| compound | symmetry | case | method | lattice thermal conductivity in its best direction at 300 K by the Boltzmann equation in PBEsol [W/(m K)] | mean lattice thermal conductivity with one isotope of each element at 300 K by the Boltzmann equation in PBEsol [W/(m K)] | share of the heat-carrying phonons' scattering that is by four-phonon collisions at 300 K by the Boltzmann equation in PBEsol [%] | free path beyond which half of the heat is carried at 300 K by the Boltzmann equation in PBEsol [nm] | lattice thermal conductivity along a at 300 K by the Boltzmann equation in PBEsol [W/(m K)] | lattice thermal conductivity along b at 300 K by the Boltzmann equation in PBEsol [W/(m K)] | measured |
|---|---|---|---|---|---|---|---|---|---|---|
| Ca3As2O6 | P21/c | temperature: 300 | DFT-PBEsol | 1.43 | 1.24 | 13.7 | 9.1 | 1.38 | 1.12 | - |
| CuZnVO4 | R3 | temperature: 300 | DFT-PBEsol | 1.02 | 0.79 | 20.0 | 9.7 | 0.68 | 0.68 | - |
| BeO | F-43m | temperature: 300, grain: 20 | DFT-PBEsol | 426.15 | 434.35 | 4.9 | 106.0 | 426.15 | 426.15 | BeO (bromellite, P63mc): thermal conductivity 370 W/(m K) (in the basal plane) |
| BeSnP2 | I-42d | temperature: 300 | DFT-PBEsol | 32.03 | 35.52 | 7.3 | 427.0 | 32.03 | 32.03 | - |
| Cu4TiSe4 | P-43m | temperature: 300 | DFT-PBEsol | 4.00 | 4.02 | 16.4 | 118.9 | 4.00 | 4.00 | - |
| AuAlTe2 | I-42d | temperature: 300 | DFT-PBEsol | 0.59 | 0.58 | 33.0 | 23.2 | 0.59 | 0.59 | - |
| alpha-AlF3 | R-3c | temperature: 300 | DFT-PBEsol | 19.73 | 16.74 | 8.2 | 9.5 | 15.24 | 15.24 | AlF3 (phase not stated): thermal conductivity 0.31 W/(m K) (cross-plane, 0.194-0.544 um film on sapphire) |